When the Σ19 (331)[1-10] symmetric tilt grain boundary in diamond-cubic C is calculated with r2SCAN (remark: not checked against measurements), the ideal work of separation referenced to relaxed pristine surfaces is 7.91 J m-2 and the W_sep (perfect crystal, cleaved on the boundary planes) is 9.74 J m-2.

We ran r2SCAN on the Σ37 (743)[-111] symmetric tilt grain boundary in bcc Nb (remark: not checked against measurements; may depend on the cell's size) and found that its ideal work of separation referenced to relaxed pristine surfaces is 4.30 J m-2.

When the Σ21 (111) twist grain boundary in fluorite NiSi2 is calculated with r2SCAN (remark: not checked against measurements), the ideal work of separation referenced to relaxed pristine surfaces is 1.54 J m-2 and the W_sep (perfect crystal, cleaved on the boundary planes) is 2.27 J m-2.

When a (21-34) twin boundary in hcp rhenium is calculated with r2SCAN (remark: not checked against measurements), the ideal work of separation referenced to relaxed pristine surfaces is 5.85 J m-2 and the W_sep (perfect crystal, cleaved on the boundary planes) is 7.47 J m-2.

We ran r2SCAN on a (21-31) twin boundary in hcp hafnium (remark: not checked against measurements; may depend on the cell's size; the boundary is a wide layer) and found that its ideal work of separation referenced to relaxed pristine surfaces is 3.21 J m-2.

When the (212) twin boundary in rutile SnO2 is calculated with r2SCAN (remark: not checked against measurements), the ideal work of separation referenced to relaxed pristine surfaces is 2.57 J m-2 and the W_sep (perfect crystal, cleaved on the boundary planes) is 3.98 J m-2.

When the Σ75 (7-51)[11-2] symmetric tilt grain boundary in rock-salt TaC is calculated with r2SCAN (remark: not checked against measurements; a lower structure may exist; may depend on the cell's size), the ideal work of separation referenced to relaxed pristine surfaces is 4.09 J m-2.

When the Σ39 (752)[-111] symmetric tilt grain boundary in bcc Ta is calculated with r2SCAN (remark: not checked against measurements), the ideal work of separation referenced to relaxed pristine surfaces is 4.27 J m-2 and the W_sep (perfect crystal, cleaved on the boundary planes) is 5.62 J m-2.

We ran r2SCAN on the Σ83 (119)[1-10] symmetric tilt grain boundary in rock-salt TiN (remark: not checked against measurements) and found that its ideal work of separation referenced to relaxed pristine surfaces is 1.56 J m-2 and its W_sep (perfect crystal, cleaved on the boundary planes) is 3.81 J m-2.

We ran r2SCAN on the Σ3 (55-7)_1/(-1-13)_2 ATGB (rotation axis [1-10]) in diamond-cubic Ge (remark: not checked against measurements; a lower structure may exist; may depend on the cell's size) and found that its ideal work of separation referenced to relaxed pristine surfaces is 2.01 J m-2.

We ran r2SCAN on Σ3 (7 7 -11)/(-5 -5 13)[1-10] ATGB in fcc Al (remark: not checked against measurements) and found that its ideal work of separation referenced to relaxed pristine surfaces is 1.60 J m-2 and its W_sep (perfect crystal, cleaved on the boundary planes) is 2.11 J m-2.

We ran r2SCAN on the Σ15 (5-12)[11-2] symmetric tilt grain boundary in fcc Au (remark: not checked against measurements) and found that its ideal work of separation referenced to relaxed pristine surfaces is 1.77 J m-2 and its W_sep (perfect crystal, cleaved on the boundary planes) is 2.18 J m-2.

We ran r2SCAN on the Σ13 (31-40)[0001] symmetric tilt grain boundary in AlB2-type TiB2 (remark: not checked against measurements) and found that its ideal work of separation referenced to relaxed pristine surfaces is 5.80 J m-2 and its W_sep (perfect crystal, cleaved on the boundary planes) is 8.64 J m-2.

When the Σ21 [11-2] symmetric tilt grain boundary with a (4-21) boundary plane in fcc silver is calculated with r2SCAN (remark: not checked against measurements), the ideal work of separation referenced to relaxed pristine surfaces is 1.69 J m-2 and the W_sep (perfect crystal, cleaved on the boundary planes) is 2.19 J m-2.

When the Σ65 (11 3 0)[001] symmetric tilt grain boundary in bcc W is calculated with r2SCAN (remark: not checked against measurements), the ideal work of separation referenced to relaxed pristine surfaces is 5.54 J m-2 and the W_sep (perfect crystal, cleaved on the boundary planes) is 8.28 J m-2.

When the Σ67 STGB in fcc Rh (GB plane (972), rotation axis [-111]) is calculated with r2SCAN (remark: not checked against measurements), the ideal work of separation referenced to relaxed pristine surfaces is 3.80 J m-2 and the W_sep (perfect crystal, cleaved on the boundary planes) is 5.36 J m-2.

When the Σ43 (335)[1-10] symmetric tilt grain boundary in rock-salt HfN is calculated with r2SCAN (remark: not checked against measurements), the ideal work of separation referenced to relaxed pristine surfaces is 3.09 J m-2 and the W_sep (perfect crystal, cleaved on the boundary planes) is 4.93 J m-2.

We ran r2SCAN on the Σ11 (441)/(-2-25)[1-10] asymmetric tilt grain boundary in diamond-cubic Si (remark: not checked against measurements) and found that its ideal work of separation referenced to relaxed pristine surfaces is 2.72 J m-2 and its W_sep (perfect crystal, cleaved on the boundary planes) is 3.45 J m-2.

When the Σ19 (32-50)[0001] symmetric tilt grain boundary in hcp Zr is calculated with r2SCAN (remark: not checked against measurements; r2SCAN puts another bulk phase lower; a lower structure may exist; may depend on the cell's size), the ideal work of separation referenced to relaxed pristine surfaces is 3.08 J m-2.

We ran r2SCAN on the Σ19 (532)[-111] symmetric tilt grain boundary in rock-salt MgO (remark: not checked against measurements) and found that its ideal work of separation referenced to relaxed pristine surfaces is 3.41 J m-2 and its W_sep (perfect crystal, cleaved on the boundary planes) is 6.09 J m-2.

We ran r2SCAN on the (111)[1-10] symmetric tilt grain boundary in β-Sn (remark: not checked against measurements; r2SCAN puts another bulk phase lower) and found that its ideal work of separation referenced to relaxed pristine surfaces is 0.79 J m-2.

When the (31-41)-twin boundary in WC-prototype TaN is calculated with r2SCAN (remark: not checked against measurements), the ideal work of separation referenced to relaxed pristine surfaces is 3.37 J m-2 and the W_sep (perfect crystal, cleaved on the boundary planes) is 6.56 J m-2.

When the Σ35 (513)[11-2] symmetric tilt grain boundary in rock-salt ZrN is calculated with r2SCAN (remark: not checked against measurements), the ideal work of separation referenced to relaxed pristine surfaces is 2.70 J m-2 and the W_sep (perfect crystal, cleaved on the boundary planes) is 4.94 J m-2.

We ran r2SCAN on the (21-33) twin boundary in hcp Ti (remark: not checked against measurements; r2SCAN puts another bulk phase lower; a lower structure may exist; may depend on the cell's size; the boundary is a wide layer) and found that its ideal work of separation referenced to relaxed pristine surfaces is 3.46 J m-2.

When the (11-23)[1-100] symmetric tilt grain boundary in hcp Os is calculated with r2SCAN (remark: not checked against measurements), the ideal work of separation referenced to relaxed pristine surfaces is 6.09 J m-2 and the W_sep (perfect crystal, cleaved on the boundary planes) is 8.43 J m-2.

We ran r2SCAN on the Σ75 (7-51)[11-2] symmetric tilt grain boundary in rock-salt TiC (remark: not checked against measurements) and found that its ideal work of separation referenced to relaxed pristine surfaces is 5.13 J m-2 and its W_sep (perfect crystal, cleaved on the boundary planes) is 7.50 J m-2.

When the (212) twin boundary in rutile TiO2 is calculated with r2SCAN (remark: not checked against measurements; may depend on the cell's size), the ideal work of separation referenced to relaxed pristine surfaces is 2.13 J m-2.